DFT results

Formula, Symmetry, System, Theory, Remark, Result
CrTiC2(11-20) surface, R-3m, slab thickness = 5.9 Å, DFT-PBEsol, doubtful, density of states within about 0.2 eV of the Fermi level 0.591 states/eV per atom
B20 AlPt, -, -, WC, doubtful, density of states within about 0.2 eV of the Fermi level 0.170 states/eV per atom
AlNb2, P63/mmc, "(11-20) surface, 9.3 Å film", DFT-PBE, -, density of states within about 0.2 eV of the Fermi level 1.010 states/eV per atom
MnCrTe2(11-20) surface, R3m, slab thickness = 6.6 Å, DFT-PBEsol, -, density of states within about 0.2 eV of the Fermi level 0.498 states/eV per atom; spin polarisation near the Fermi level 86.99 %; largest spin moment on one atom 4.587 μB
TaCsTe3(10-10) surface, P63/mmc, slab thickness = 13.8 Å, DFT-PBEsol, -, density of states within about 0.2 eV of the Fermi level 0.382 states/eV per atom
Ta2V, Fmmm, -, DFT-PBE, -, density of states within about 0.2 eV of the Fermi level 1.452 states/eV per atom; mean Fermi velocity 4.022 10⁵ m/s
PdCo6, C2/m, -, DFT-PBE, -, density of states within about 0.2 eV of the Fermi level 1.105 states/eV per atom; spin polarisation near the Fermi level -73.89 %; largest spin moment on one atom 1.853 μB
CoHfSi, -, "(110)-oriented film, about 8 Å thick, orientation given in the ordered crystal's axes, with nickel in place of the outermost cobalt", DFT-PBE, -, density of states within about 0.2 eV of the Fermi level 0.795 states/eV per atom; largest spin moment on one atom 0.000 μB; spin polarisation near the Fermi level -0.42 %